{"compound": "TiI4 + Si2Cl6 → Ti(SiCl3)I3 + SiCl3I (silylation, gas phase)", "method": "ωB97X-D3(BJ)", "R_Ti–I (reacting bond in reactant 1) [Å]": 2.49, "Ti–I Mayer bond order in the first reactant (reacting bond)": 1.33, "Hirshfeld partial charge on the Ti atom of the first reactant [e]": 0.17, "length of the reacting Si–Si bond in the second reactant [Å]": 2.31, "MBO(Si–Si) for the reacting bond in the second reactant": 0.90, "Hirshfeld charge of the reacting Si atom in the second reactant [e]": 0.24}
{"compound": "Ru adatom on freestanding h-BN (monolayer) with a four-atom pore, made by removing one N and its three neighbours, with each of the 6 rim atoms capped by a single H", "method": "HSE06+rVV10 on r²SCAN+rVV10 geometries", "remark": "the same calculation in r2SCAN+rVV10 missed its lab check; a lower state that displaces an atom of the sheet isn't counted", "binding strength at the deepest site, measured from the isolated atom (positive if bound) [eV]": 0.79, "energy at the most stable site relative to an adatom on the pristine sheet [eV]": 0.01}